DFT results

orthorhombic Ga2AlN2P [No. 44] | HISS | computed band gap 1.57 eV
monoclinic V5Se3S [No. 8] | HISS | computed band gap 0.00 eV
NaLiO2 [Cm] | TASK | computed band gap 3.12 eV
tetragonal Co2PtAl3(110) surface [No. 123], 7.9 Å thick film | HSE06 | computed band gap 0.00 eV